r2SCAN predicts that Ca incorporated on the Y sublattice (Ca(Y)) in La₂YAlO₆ (space group R-3) (1 in 4) has a substitutional energy of 4.03 eV.
MACE-MPA-0 (machine-learned potential) gives Pb incorporated on the Sb sublattice (Pb(Sb)) in BaRh₂Sb (space group R-3m) (1 in 8) a substitutional energy of 1.42 eV.
PBEsol gives S substituting for O (site 1 of 2) in Ir2CuO6 (space group P42/mnm) (1 in 24) a substitutional energy of 1.76 eV.
PBEsol gives Ta incorporated on the Nb sublattice (Ta(Nb)) in YNb₂Pd₉ (space group P4/mmm) (1 in 8) a substitutional energy of -0.20 eV.
r2SCAN gives Zr incorporated on the Y sublattice (Zr(Y)) in Ba₂YPdO₆ (space group Fm-3m) (1 in 4) a substitutional energy of -2.23 eV.
BLYP predicts that Cd incorporated on the In sublattice (Cd(In)) in Mg₆LaIn₂ (space group P4/mmm) (1 in 8) has a substitutional energy of -0.02 eV.
MACE-MPA-0 (machine-learned potential) predicts that Co incorporated on the Pd sublattice (Co(Pd)) in YScPd (space group Pnma) (1 in 8) has a substitutional energy of 1.18 eV.
r2SCAN predicts that Zn incorporated on the In sublattice (Zn(In)) (site 2 of 3) in Hf₆In₅Sb (space group Cmmm) (1 in 15) has a substitutional energy of 0.31 eV.
PBEsol gives Sc incorporated on the Hf sublattice (Sc(Hf)) in HfTaMn₂ (space group P4/mmm) (1 in 8) a substitutional energy of 0.60 eV.
HSE06 gives Co substituting for Cu in Ti3CuAl2 (space group P2/m) (1 in 4) a substitutional energy of 0.40 eV.
N12 gives Sr incorporated on the K sublattice (Sr(K)) in Rb₂KAg₃Sb₂ (space group R-3m) (1 in 4) (remark: doubtful) a substitutional energy of 0.64 eV.
r2SCAN predicts that Hf incorporated on the Sc sublattice (Hf(Sc)) in SrScSb (space group I4/mmm) (1 in 10) (remark: doubtful: the cells may be in different spin or electronic states, so their differences needn't come from the stated change) has a substitutional energy of 0.88 eV.
PET-OMat-S (machine-learned potential) predicts that Rh incorporated on the Nb sublattice (Rh(Nb)) (8-fold site) in Nb₅Si₃ (space group P6₃/mcm) (1 in 20) has a substitutional energy of 0.05 eV.
vdW-DF predicts that Re incorporated on the W sublattice (Re(W)) in SrWO₄ (space group C2/c) (1 in 4) (remark: doubtful: it includes the strain energy of another functional's geometry) has a substitutional energy of 3.08 eV.
r²SCAN+D3(BJ) gives Se incorporated on the O sublattice (Se(O)) in antiperovskite Ca₃SnO (1 in 7) a substitutional energy of 3.98 eV.
rev-vdW-DF2 gives Hg incorporated on the Cd sublattice (Hg(Cd)) (site 1 of 3) in Cd₆ZnS₇ (space group F222) (1 in 12) a substitutional energy of 1.00 eV.
PET-OMat-S (machine-learned potential) predicts that Zn substituting for Pd in Hf2PdSb3 (space group P-4m2) (1 in 4) has a substitutional energy of 0.67 eV.
r2SCAN predicts that Hg substituting for B in BN (space group F-43m) (1 in 27) has a substitutional energy of 15.26 eV.
r2SCAN gives Cd incorporated on the Au sublattice (Cd(Au)) (site 5 of 6) in LaAu₁₀Ag₂ (space group P-1) (1 in 20) a substitutional energy of -0.32 eV.
rMS-RPBEl predicts that B substituting for Si (site 1 of 2) in CuInSi2O6 (space group R3) (1 in 8) (remark: doubtful: it includes the strain energy of another functional's geometry) has a substitutional energy of 2.66 eV.
PBEsol predicts that In incorporated on the Ga sublattice (In(Ga)) (8-fold site) in SrLaGa₂ (space group P-1) (1 in 16) has a substitutional energy of 0.17 eV.
PBEsol+D3 gives Pb incorporated on the Ga sublattice (Pb(Ga)) (site 3 of 7) in Ga₇PAs₅Sb (space group P1) (1 in 14) (remark: doubtful: it includes the strain energy of another functional's geometry) a substitutional energy of 1.51 eV.
PBEsol gives Cl substituting for O in LaCuO3 (space group R-3c) (1 in 24) (remark: doubtful) a substitutional energy of 2.03 eV.
r²SCAN+rVV10 predicts that Mg incorporated on the Ca sublattice (Mg(Ca)) in ordered Ba₀.₅Ca₀.₅PtGa (space group P-3m1) (1 in 4) (remark: doubtful: it includes the strain energy of another functional's geometry) has a substitutional energy of 0.60 eV.